Simulation summary

When a vacant Cl site in DyAl$_{3}$Cl$_{12}$ (P3$_{1}$12) (crystallographic site 6c, frac. coords. [0.01, 0.18, 0.51]) is calculated with r2SCAN+rVV10 with HSE06 band edges, the unpaired electron number in the q = +1 state is 0.00, the unpaired electron number in the q = 0 state is 1 and the unpaired electron number in the q = -1 state is 0.00.

We ran r2SCAN+rVV10 with HSE06 band edges on F substituting for Te in Sr$_{2}$YAlTe$_{5}$ (Cmc2$_{1}$) (Wyck. 4a, frac. coords. 0 0.5 0.42) (remark: further charges may be stable) and found that its (1+/1-) level relative to the valence band maximum is 1.65 eV and its (1+/1-) level's depth below the conduction band minimum is 0.11 eV.